First-principles data

| Crystal | System | Theory | Remark | Result |
|---|---|---|---|---|
| fluorinated α-Al2O3(0001), with 15.3 F per nm² | reaction Al* + 3 F* + 2 HNMe2(g) → Al vacancy + AlF(NMe2)2(g) + 2 HF(g) at a top Al atom (originally bonded to 3 O and 3 F), 1.37 nm² cell | HSE06-D3(BJ)//r2SCAN+rVV10 | r2SCAN+rVV10 missed its lab check on which materials etch | overall reaction energy per atom removed 6.48 eV |
| amorphous Si3N4 with 4.3 NH2 and 4.3 NH per nm² | reaction [C5H7O2]* + Ru(tmm)(CO)3 → [C5H7O2]Ru(tmm)(CO)2* + CO (Ru(tmm)(CO)3 = tricarbonyl(trimethylenemethane)ruthenium) at a full inhibitor layer of acetylacetone (enol) (bound by Hacac + NH2* → C5H7O2* + NH3; 3.4 per nm²), 1.16 nm² cell | r2SCAN+rVV10 | not checked against measurements; its edge-sharing tetrahedra may be unusually reactive; one patch of a glass that a learned potential made; the slab has a lower form | energy change of reaction from isolated reactants to adsorbed products 0.64 eV; net reaction energy with reactants and products at infinite separation 0.80 eV |
| Ir(acac)(CO)2 adsorbed on Ir(111) precovered with 6.2 CH3 per nm² | 1.61 nm² cell, acac: acetylacetonate | RPBE//rev-vdW-DF2 | a rough estimate, and no saddle; the path's top lies elsewhere | energy barrier for the molecule to penetrate the adlayer, relative to the gas phase 2.26 eV |
| reaction Pt(CH3)3Cp(g) + SiH3CH3(g) → PtSi(s) + CpH(g) + 2 C2H4(g) + 3 H2(g) | - | r2SCAN+rVV10//rev-vdW-DF2 | this method missed its lab check, putting depositions too far uphill | E_elec(products) − E_elec(reactants) -0.08 eV; ΔG_rxn (200 °C, each gas at 1 bar) -2.78 eV; ΔG_rxn (300 °C, each gas at 1 bar) -3.25 eV; ΔG_rxn (400 °C, each gas at 1 bar) -3.72 eV |